First-principles data

At the optB88-vdW//rev-vdW-DF2 level, the reaction Ru(C2H5)Cp(CO)2* + H* → RuCp(CO)2* + C2H6* on Ru(0001) precovered with 10.1 H per nm² (1.59 nm² cell) (remark: the same calculation in rev-vdW-DF2 missed its lab check on clean surfaces' barriers; the barrier may be too high, as the path starts above the reactants' lowest state; the search may have missed a lower arrangement of the layer) shows a barrier height from the separately adsorbed reactants of 1.17 eV.
At the rev-vdW-DF2 level, NH3* + O* → NH2* + OH* on Mo(321) (remark: this method missed its lab check; a lower minimum lies just before the saddle) shows a barrier height from the separately adsorbed reactants of 0.64 eV.